| formula | symmetry | theory | result |
|---|---|---|---|
| Y4NiRu2 | R-3m | r2SCAN meta-GGA | mean Bader charge (Y) 1.42 e; mean Bader charge (Ni) -1.12 e; mean Bader charge (Ru) -2.29 e |
| LaRh3 | R-3m | r2SCAN meta-GGA | mean Bader charge (La) 1.47 e; mean Bader charge (Rh) -0.49 e |
| CrFe3As4 | Pm | r2SCAN meta-GGA | mean Bader charge (Cr) 0.92 e; mean Bader charge (Fe) 0.53 e; mean Bader charge (As) -0.63 e |
| La3Rh4Sb4 | Immm | r2SCAN meta-GGA | mean Bader charge (La) 1.58 e; mean Bader charge (Rh) -0.83 e; mean Bader charge (Sb) -0.35 e |
| LaPd3Si | P4mm | r2SCAN meta-GGA | mean Bader charge (La) 1.66 e; mean Bader charge (Pd) -0.76 e; mean Bader charge (Si) 0.62 e |
| YPd3Si | P4mm | r2SCAN meta-GGA | mean Bader charge (Y) 1.85 e; mean Bader charge (Pd) -0.87 e; mean Bader charge (Si) 0.75 e |
| Ta2Pd5Pt5 | C2/m | r2SCAN meta-GGA | mean Bader charge (Ta) 1.81 e; mean Bader charge (Pd) -0.16 e; mean Bader charge (Pt) -0.56 e |
| Sc4Mg3Hf | P4/mmm | r2SCAN meta-GGA | mean Bader charge (Sc) 0.89 e; mean Bader charge (Mg) -0.67 e; mean Bader charge (Hf) -1.56 e |
| Ba5Al5Sn | P-6m2 | r2SCAN meta-GGA | mean Bader charge (Ba) 1.08 e; mean Bader charge (Al) -0.65 e; mean Bader charge (Sn) -2.13 e |
| VOF2 | P1 | r²SCAN+U | mean Bader charge (V) 2.30 e; mean Bader charge (O) -0.89 e; mean Bader charge (F) -0.71 e |
| Y2Rh2Ir3B4 | Fmmm | r2SCAN meta-GGA | mean Bader charge (Y) 1.80 e; mean Bader charge (Rh) -0.66 e; mean Bader charge (Ir) -0.69 e; mean Bader charge (B) -0.05 e |
| Mg16MnAl12 | R3m | r2SCAN meta-GGA | mean Bader charge (Mg) 1.39 e; mean Bader charge (Mn) -0.31 e; mean Bader charge (Al) -1.82 e |
| Sm2Fe17N3 | R-3m | r2SCAN meta-GGA | mean Bader charge (Sm) 1.64 e; mean Bader charge (Fe) 0.07 e; mean Bader charge (N) -1.51 e |
| Y3Ni4Zn7 | C2/m | r2SCAN meta-GGA | mean Bader charge (Y) 1.67 e; mean Bader charge (Ni) -0.79 e; mean Bader charge (Zn) -0.26 e |
| Fr3Mn2O8 | R-3m | r²SCAN+U | mean Bader charge (Fr) 0.93 e; mean Bader charge (Mn) 2.03 e; mean Bader charge (O) -0.86 e |
| C16H22N2O5 | P1 | r²SCAN+rVV10 | mean Bader charge (C) 0.42 e; mean Bader charge (H) 0.09 e; mean Bader charge (O) -1.22 e; mean Bader charge (N) -1.32 e |
| Ac2ZrP2N6 | R-3m | r2SCAN meta-GGA | mean Bader charge (Ac) 2.15 e; mean Bader charge (Zr) 2.51 e; mean Bader charge (P) 2.77 e; mean Bader charge (N) -2.06 e |
| trirutile Li2TiF6 | - | r2SCAN meta-GGA | mean Bader charge (Li) 0.92 e; mean Bader charge (Ti) 2.56 e; mean Bader charge (F) -0.73 e |
| CeCu2NpO2S2 | P4mm | r2SCAN meta-GGA | mean Bader charge (Ce) 2.01 e; mean Bader charge (Cu) 0.43 e; mean Bader charge (Np) 2.04 e; mean Bader charge (O) -1.32 e; mean Bader charge (S) -1.13 e |
| C8H16N2O8S2 | P21/c | r²SCAN+rVV10 | mean Bader charge (C) 0.28 e; mean Bader charge (H) 0.22 e; mean Bader charge (O) -1.40 e; mean Bader charge (N) -1.35 e; mean Bader charge (S) 4.04 e |
| LaY5Ag6 | Cmmm | r2SCAN meta-GGA | mean Bader charge (La) 1.30 e; mean Bader charge (Y) 1.59 e; mean Bader charge (Ag) -1.54 e |
| SnP2O6 | Cc | r2SCAN meta-GGA | mean Bader charge (Sn) 1.59 e; mean Bader charge (P) 3.87 e; mean Bader charge (O) -1.55 e |
| Sr5Ge2Te2 | Cmce | r²SCAN+rVV10 | mean Bader charge (Sr) 1.36 e; mean Bader charge (Ge) -1.88 e; mean Bader charge (Te) -1.53 e |
| K6BaI8 | Fm-3m | r²SCAN+rVV10 | mean Bader charge (K) 0.83 e; mean Bader charge (Ba) 1.49 e; mean Bader charge (I) -0.81 e |